First-principles data

Within PET-MAD-S 1.6 (machine-learned potential), Co3NiSi8 in Cmmm, orthorhombic (+1.6% biaxial strain in the (001) plane) is found to have a V/N of 12.8 Å^3/atom.